{"formula": "amorphous SiO2 film surface with an areal OH density of 4.1/nm²", "case": "reaction O-H* + Ru(chd)(CO)3 → O-Ru(CO)3(chd·H)* (Ru(chd)(CO)3 = tricarbonyl(1,3-cyclohexadiene)ruthenium) at a full inhibitor layer of (dimethylamino)trimethylsilane (bound by SiMe3(NMe2) + H* → SiC3H9* + C2H7N; 2.8 per nm²), supercell area 1.45 nm², p_gas = 10 Pa", "xc": "transition-state theory on rev-vdW-DF2//r2SCAN+rVV10", "remark": "not checked against measurements; from a constrained structure, not a true saddle; one patch of a glass that a learned potential made; the slab has a lower form; with estimated vibrations", "log10 of the forward rate constant from the adsorbed state (s⁻¹) at 250 °C": -33.0}
{"formula": "hydroxylated m-ZrO2(-111) with 4.5 × 10¹⁴ bridging OH/cm²", "case": "reaction [C2H3O2]* + Zr(NMe2)4 → NMe2* + [C2H3O2]Zr(NMe2)3* (Zr(NMe2)4 = tetrakis(dimethylamido)zirconium) at a full inhibitor layer of acetic acid (bound by AcOH + OH* → C2H3O2* + H2O; 4.5 per nm²), less one molecule per cell,, supercell area 1.33 nm², p_gas = 10 Pa", "xc": "transition-state theory on ωB97M-V//r2SCAN+rVV10", "remark": "not checked against measurements; from a constrained structure, not a true saddle; the constraint may raise the top; with estimated vibrations", "log10 of the forward rate constant from the adsorbed state (s⁻¹) at 250 °C": 2.1}
{"formula": "amorphous Al2O3 film surface with an areal OH density of 7.2/nm²", "case": "reaction [C11H19O2]* + MoO2Cl2 → Cl* + [C11H19O2]MoO2Cl* at a full inhibitor layer of 2,2,6,6-tetramethyl-3,5-heptanedione (enol) (bound by Hthd + OH* → C11H19O2* + H2O; 1.8 per nm²), less one molecule per cell,, supercell area 1.11 nm², p_gas = 10 Pa", "xc": "transition-state theory on optB88-vdW//r2SCAN+rVV10", "remark": "not checked against measurements; one patch of a glass that a learned potential made; the slab has a lower form; with estimated vibrations", "log10 of the forward rate constant from the adsorbed state (s⁻¹) at 400 °C": 2.6}
{"formula": "amorphous HfO2 with 6.7 OH per nm²", "case": "reaction [I]* + HfCp(NMe2)3 → NMe2* + [I]Hf(C5H5)(NMe2)2 (HfCp(NMe2)3 = (cyclopentadienyl)tris(dimethylamido)hafnium) at a full inhibitor layer of iodoethane (bound by EtI → C2H5* + I*; 1.7 per nm²), less one molecule per cell,, 1.19 nm² cell, gas at 10 Pa", "xc": "transition-state theory on rev-vdW-DF2//r2SCAN+rVV10", "remark": "not checked against measurements; one patch of a glass that a learned potential made; with estimated vibrations", "log10 of the forward rate constant from the adsorbed state (s⁻¹) at 250 °C": -3.3}
{"formula": "pristine Ru(0001)", "case": "reaction [C5H14NSi]* + Ru(EtCp)(dmpd) → dmpd* + [C5H14NSi]Ru(EtCp)* (Ru(EtCp)(dmpd) = (2,4-dimethylpentadienyl)(ethylcyclopentadienyl)ruthenium) at a full inhibitor layer of (dimethylamino)trimethylsilane (bound by SiMe3(NMe2) → SiC5H14N* + ½ H2; 1.9 per nm²), supercell area 1.57 nm², p_gas = 10 Pa", "xc": "transition-state theory on rev-vdW-DF2//r2SCAN+rVV10", "remark": "not checked against measurements; from a constrained structure, not a true saddle; with estimated vibrations", "log10 of the forward rate constant from the adsorbed state (s⁻¹) at 250 °C": -30.0}
{"formula": "pristine W(110)", "case": "reaction HfCp2Me2 → Hf(C5H5)2Me* + Me* (HfCp2Me2 = bis(cyclopentadienyl)dimethylhafnium) at a full inhibitor layer of acetylacetone (enol) (bound by Hacac → C5H7O2* + ½ H2; 2.7 per nm²), supercell area 1.48 nm², p_gas = 10 Pa", "xc": "transition-state theory on optB88-vdW//r2SCAN+rVV10", "remark": "not checked against measurements; from a constrained structure, not a true saddle; the inhibitors move aside, over an unknown barrier; with estimated vibrations", "log10 of the forward rate constant from the adsorbed state (s⁻¹) at 250 °C": -11.5}
{"formula": "amorphous Si3N4 with surface densities of 4.3 NH2 and 4.3 NH per nm²", "case": "reaction [C4H7O2]* + HfCp(NMe2)3 → NMe2* + [C4H7O2]Hf(C5H5)(NMe2)2 (HfCp(NMe2)3 = (cyclopentadienyl)tris(dimethylamido)hafnium) at a full inhibitor layer of butanoic acid (bound by nPrCOOH + NH2* → C4H7O2* + NH3; 4.3 per nm²), supercell area 1.16 nm², p_gas = 10 Pa", "xc": "transition-state theory on rev-vdW-DF2//r2SCAN+rVV10", "remark": "not checked against measurements; from a constrained structure, not a true saddle; its edge-sharing tetrahedra may be unusually reactive; one patch of a glass that a learned potential made; the slab has a lower form; with estimated vibrations", "log10 of the forward rate constant from the adsorbed state (s⁻¹) at 250 °C": -55.0}